CuFe5O8 (R-3m, no. 166)
functional: r2SCAN
enthalpy of formation: -1.52 eV atom⁻¹